* Ta (Im-3m), interstitial He at the ⟨100⟩ edge dislocation, b = ⟨100⟩, ξ ∥ ⟨011⟩, (011) glide plane, defect repeated periodically every 9.3 Å along the line: DFT (PBEsol) shortest bond length of He at the dislocation core 1.95 Å, net charge of He at the dislocation core from Löwdin population analysis 0.17 e, distance of the lowest-energy site from the dislocation core centre 1.7 Å, ΔV/V (Voronoi) of its most favorable site in the clean core 12.6 %
* Ni (Fm-3m), interstitial He at the 1/2⟨110⟩ edge dislocation, Burgers vector 1/2⟨110⟩, line along ⟨112⟩, glide plane (111), one defect per 8.7 Å of line: RPBE shortest bond length of He at the dislocation core 1.72 Å, net charge of He at the dislocation core from Löwdin population analysis 0.08 e, distance of the lowest-energy site from the dislocation core centre 2.4 Å, ΔV/V (Voronoi) of its most favorable site in the clean core 4.3 %